First-principles data

Formula; Space group; Case; Method; Remark; Electron affinity [eV]; experiment
SiP2; Pbam; sheet, 1 layer; PBE+D3(BJ); -; 4.1; -
rock-salt ScN; Fm-3m; (110) surface, 6.3 Å film; RPBE; -; 2.0; -
MoTe₂; -; two-dimensional structure; HSEsol; -; 3.6; -
TiHfSe₄; -; two-dimensional structure; r2SCAN; -; 5.4; -
ZnCd₂Te₃; P3m1, #156; (112̄0) slab, film 6.7 angstroms in thickness; PBEsol; -; 3.7; -
SnPbBr₄; C2/m, #12; two-dimensional structure, layer count 1; HSE06@PBE; -; 4.0; -
ZrO₂; P4₂/nmc, #137; (100) slab, film 3.6 angstroms in thickness; PBEsol; -; 2.6; ZrO2 (phase not stated): electron affinity 2.4 eV
In₂SeS; Pmn2₁, #31; (100) slab, film 6.0 angstroms in thickness; HSE06@PBE; -; 4.6; -
Al₃PAs₂; P3m1, #156; (112̄0) slab, film 4.0 angstroms in thickness; r²SCAN+D3(BJ); -; 3.6; -
Sn₂GeSi; C2/m, #12; (110) slab, H-capped slab of thickness 6.1 Å; PBE; -; 3.6; -
Al₂GaSb₃; Imm2, #44; (010) slab, film 19.6 angstroms in thickness; r2SCAN; -; 4.0; -
W₂Te₃S; -; two-dimensional structure; HSE06; doubtful: the step to a band edge, which was taken from another method's bands, may not hold here; 4.6; -
Ge₂SSe; Pmc2₁, #26; two-dimensional structure, 3 monolayers; optB88-vdW; doubtful; 3.7; -
YVO4; I41/amd; (100) surface, 10.7 Å film; optB86b-vdW; -; 4.7; -
In₃P₂Sb; Imm2, #44; (010) slab, film 19.3 angstroms in thickness; PBE; -; 4.3; -
GaAl₅N₆; P31m, #157; (101̄0) slab, film 9.4 angstroms in thickness; LDA; -; 3.1; -